* Pb2Bi2Cu2O4TeSe [P4/nmm, No. 129]: r²SCAN+rVV10 G-modulus 27 GPa, modulus of elasticity in tension 70 GPa
* KBaTeF [P4/nmm]: r²SCAN+rVV10 G-modulus 14 GPa, modulus of elasticity in tension 37 GPa
* BaGe2 [Pnma, No. 62]: DFT-PBEsol G-modulus 20 GPa, modulus of elasticity in tension 49 GPa
* Bi2OF4 [C2/c, No. 15]: r²SCAN+rVV10 G-modulus 32 GPa, modulus of elasticity in tension 83 GPa
* CrTiO3 [P-1, No. 2]: r²SCAN+U G-modulus 97 GPa, modulus of elasticity in tension 252 GPa
* Li6MgTe4 [P42/nmc, No. 137]: r²SCAN+rVV10 G-modulus 16 GPa, modulus of elasticity in tension 40 GPa
* Rh8H7 [Fm-3m, No. 225]: DFT-PBEsol G-modulus 69 GPa, modulus of elasticity in tension 190 GPa
* SrPbAl4O2(BO3)4 [P-1, No. 2]: DFT-r2SCAN G-modulus 32 GPa, modulus of elasticity in tension 81 GPa